According to DFT (r2SCAN), tetragonal HfTiFeRu (No. 99) has a Bader volume averaged over Hf sites of 13.2 Å3, a Bader volume averaged over Ti sites of 9.8 Å3, a Bader volume averaged over Fe sites of 16.7 Å3 and a Bader volume averaged over Ru sites of 20.3 Å3. According to r2SCAN+U, monoclinic Cu₂Mg(PO₄)₂ (No. 5) has a Bader volume averaged over Cu sites of 10.3 Å3, a Bader volume averaged over Mg sites of 5.1 Å3, a Bader volume averaged over P sites of 2.7 Å3 and a Bader volume averaged over O sites of 13.9 Å3.